Calculated properties

r2SCAN meta-GGA predicts that IrInCaO6 (space group P-31c, #163) (remark: metallic, and in good metals electrons carry most of the heat) has a Pugh's ratio B/G of 2.22, a longitudinal sound velocity of 5.03 km s⁻¹, a shear wave velocity of 2.67 km s⁻¹, an average speed of sound of 2.98 km s⁻¹, a Debye temperature of 374 K and a κph,min of 1.0 W/m-K.
r2SCAN meta-GGA gives Zn2P2S7 (space group C2) an electron density-of-states effective mass of 1.1 mₑ, a conduction band effective density of states Nc at 300 K of 2.7e+19 cm⁻³, a gap to the next-higher conduction band of 0.31 eV, a hole mass of 2.0 mₑ, a hole DOS effective mass of 4.4 mₑ and a valence-band effective DOS at 300 K of 2.3e+20 cm⁻³.
r²SCAN+rVV10 gives C24H32CuN8O4S2 (space group P-1, #2) a stiffness matrix element C44 of 10.6 GPa, a stiffness matrix element C55 of 12.0 GPa, a stiffness matrix element C66 of 6.6 GPa, a stiffness matrix element C14 of 1.8 GPa, a stiffness matrix element C15 of 0.3 GPa and a stiffness matrix element C16 of -2.0 GPa.
r2SCAN meta-GGA predicts that Bi2CrZr4 (space group I4/mcm, #140) has a cell volume per atom of 24.3 Å³/atom.
r2SCAN meta-GGA gives LaCuZnGe2 (space group I-4m2) a La 5d orbital occupancy per atom of 2.3, a centroid of the occupied La 5d PDOS (EF = 0) of -3.20 eV, a La 4f orbital occupancy per atom of 0.2, a centroid of the occupied La 4f PDOS (EF = 0) of -1.93 eV, a Cu 3d orbital occupancy per atom of 9.7 and a centroid of the occupied Cu 3d PDOS (EF = 0) of -3.68 eV.
r2SCAN meta-GGA gives RuNiCr2 (space group I4/mmm, #139) a cell volume per atom of 12.5 Å³/atom.
r2SCAN meta-GGA gives CoTa (space group Pnma, #62) an imaginary part of the dielectric constant due to interband transitions at 3 eV of 23 and an imaginary part of the dielectric constant due to interband transitions at 5 eV of 15.
r²SCAN+rVV10 gives C18H18N8Pd (space group P-1, #2) a modulus of elasticity in shear of 5.7 GPa, a Young's modulus of 15.2 GPa, a negative ratio of transverse to axial strain of 0.32, a density of 1.84 g/cm³, a K of 13.1 GPa and an A^U of 11.